DFT results

r2SCAN gives NiPdPt2 [P4/mmm, #123] a distance between the nearest nickel and platinum atoms of 2.60 Å and a shortest Pd–Pd distance of 2.74 Å.
r2SCAN predicts that RbGdW2O8 [C2/c] has a distance between the nearest tungsten and oxygen atoms of 1.78 Å, a distance between the nearest gadolinium and oxygen atoms of 2.32 Å and a distance between the nearest rubidium and oxygen atoms of 2.88 Å.
r2SCAN+rVV10 gives Ge2SiAs3 [C2/m, #12] a distance between the nearest silicon and arsenic atoms of 2.37 Å, a distance between the nearest germanium and silicon atoms of 2.39 Å, a distance between the nearest germanium and arsenic atoms of 2.45 Å and a shortest Ge–Ge distance of 2.45 Å.
r2SCAN gives LaYRh4 [F-43m, #216] a shortest Rh–Rh distance of 2.67 Å, a distance between the nearest lanthanum and rhodium atoms of 3.14 Å and a distance between the nearest yttrium and rhodium atoms of 3.14 Å.